First-principles data

* NdIrInAl₃Ga (space group Fmmm): r²SCAN (remark: not the ground state; doubtful: it includes the strain energy of another functional's geometry) ΔH_mix relative to NdIrInGa₄ (P4/mmm) and NdIrInAl₄ (P4/mmm) 8.226 meV atom⁻¹